Calculated properties

Q: What does PBEsol ΔSCF on HSE06 geometries give for the mean line of the regular In atoms inside the In0.5Al0.5As in a stack of pseudomorphic In0.5Al0.5As/In0.5Ga0.5As(001) (remark: one small model of the interface; the alloy is an ordered stand-in; includes this model's interface dipole)?
A: The solid-minus-gas difference in indium 3d binding energy, taken from the top of the In0.5Ga0.5As valence band for the solid and from the vacuum level for InCl3 gas is -8.94 eV.

Q: What does ωB97M(2) with measured sublimation enthalpies and rev-vdW-DF2's formation energy of the solid give for the reaction ScCp3(g) + 3 Al(C2H5)3(g) → Al3Sc(s) + 3 CpH(g) + 9 C2H4(g) + 3 H2(g) (remark: the same calculation in ωB97M-V missed its lab check)?
A: The reaction enthalpy ΔH at T = 298 K is 9.16 eV.

Task: estimate the PBEsol result for wurtzite GaN co-doped with Zn (16.7% of cation sites) and Ta (8.33% of cation sites) (stress-free, one quasi-random Ga36Zn8Ta4N48 cell) (remark: not checked against measurements).
Answer: unit-cell parameter a 3.218 Å and lattice constant c 5.212 Å

Task: estimate the r²SCAN+rVV10 result for an m-Hf0.5Zr0.5O2 (100) slab in vacuum (P21/c, 6 cation layers) (Hf and Zr in alternate planes, with 4 H2O taken up on each face per 27 Å² cell) (remark: not checked against measurements; some molecules are loosely bound and turn easily; sensitive to the arrangement of H).
Answer: average bond length in cation layer 1 from the surface with the higher vacuum level 2.134 Å, average bond length in cation layer 2 from the surface with the higher vacuum level 2.136 Å, average bond length in cation layer 3 from the surface with the higher vacuum level 2.135 Å, average bond length in cation layer 4 from the surface with the higher vacuum level 2.135 Å, average bond length in cation layer 5 from the surface with the higher vacuum level 2.136 Å and average bond length in cation layer 6 from the surface with the higher vacuum level 2.134 Å

Q: What does rev-vdW-DF2 give for the band of the umbrella of SnH3 bonded to Ge (one mode per cell) at the reacting site after the step SnH4(g) → SnH3* + H* (at the two atoms of one dimer (bare Ge and bare Ge)) on otherwise H-passivated Si(001)-(2×1) surface (2.4 nm² cell) (remark: the product may have lower forms)?
A: The harm. freq. is 620 cm-1.

Task: estimate the PBEsol + Landauer transport result for Si at the Σ9 (221)[1-10] symmetric tilt grain boundary in fcc Cu (substituting for Cu, 5.21 solute atoms per nm²) (remark: the same calculation in r2SCAN missed its lab check on pure metals' clean boundaries; may not be converged).
Answer: change in specific resistance relative to the clean grain boundary 0.098 fΩ m², RA 0.345 fΩ m², average reflection probability R 28.2 % and ballistic Landauer conductance per unit area 0.8180 ×10¹⁵ S/m²

Q: What does r2SCAN give for the 12 non-hydroxyl O atoms (those within 4 Å of the defect) at interstitial H (charge -1; as a hydroxyl; nearest metals Zn at 2.5 Å, In at 2.6 Å, Zn at 2.6 Å, Zn at 2.9 Å and Zn at 3.0 Å) in amorphous oxide with a metal composition of In:Ga:Zn = 1:1:2 (remark: not checked against measurements; a learned potential made the glass; it may ionize in a larger cell; metals trap two of the electrons, and in HSE06 such forms are almost never as stable as charge +1; includes a lasting rearrangement of the glass; without the cell's charged background, about 0.2 eV higher per unit of positive charge)?
A: The mean initial-state ΔEB(O 1s) relative to the same atoms with no defect is 0.02 eV.

Q: What does r²SCAN-D4/SMD//B3LYP-D4 give for the formation of Ge(OH)4 and SH(GeH3) from H2O and Ge(OH)3(SGeH3) in aqueous solution (undissociated molecules at 1 mol/L in pure water, no explicit solvent) (remark: checked against only a few measurements)?
A: The ΔG_rxn at 25 °C is 2.4 kJ/mol.

Task: estimate the HSE06 on r²SCAN geometries result for an O atom (bonded to 1 Ga and 3 Zn; 3.20 Å from the defect) at an O vacancy holding one H (charge -1; as H on metal; the missing O was bonded to 1 In and 2 Zn; nearest metals In at 1.7 Å, Zn at 1.8 Å, Zn at 1.9 Å, Zn at 2.5 Å and Zn at 3.2 Å) in underdense amorphous InGaZnO4 of density 5.24 g/cm³ (remark: such values missed their lab check; a learned potential made the glass; metals trap two of the electrons, and in HSE06 such forms are almost never as stable as charge +1).
Answer: C_Q(¹⁷O) -2.71 MHz

Q: What does r²SCAN + harmonic transition-state theory give for V_O near the a-Al2O3/a-In3GaZn2O8 interface (6.6 Å into the amorphous In3GaZn2O8 from interface 2, total charge +1, reaction: H in the O vacancy → the vacancy + H on a nearby anion) (remark: one path at one site in one model; an end point may not be fully relaxed; only H's modes are counted; no tunnelling; not checked against measurements)?
A: The kf,H/kf,D at 125 °C is 2.1 and the kf,H/kf,D at 400 °C is 1.7.

Task: estimate the optB88-vdW//r²SCAN+rVV10 result for the reaction O-[C4H12NSi]* + Ru(EtCp)2 → O-Ru(EtCp)* + [C4H12NSi]EtCp (Ru(EtCp)2 = bis(ethylcyclopentadienyl)ruthenium) at a full inhibitor layer of bis(dimethylamino)dimethylsilane (bound by SiMe2(NMe2)2 + H* → SiC4H12N* + C2H7N; 1.8 per nm²), less one molecule per cell, on amorphous Al2O3 with 7.2 OH/nm² (1.11 nm² cell) (remark: not checked against measurements; one patch of a glass that a learned potential made; the slab has a lower form).
Answer: reaction energy from the separated reactants to the adsorbed products 2.54 eV and ΔE_rxn (separated reactants → separated products) 3.55 eV

Q: What does ωB97X-D3(BJ) give for the gas-phase reaction MoCl5 + cyclo[OSiH2OSiH2OSiH2] → Mo(OSiH2OSiH2OSiH2Cl)Cl4 (second reactant: a molecular model of a siloxane ring of three Si; surface modeled: silica)?
A: The entropy of activation at 298 K with respect to the free reactants (doublet channel, 1 bar standard state) is -193.0 J/(mol K) and the change in zero-point energy on going from the free reactants to the doublet transition state is 3.5 kJ/mol.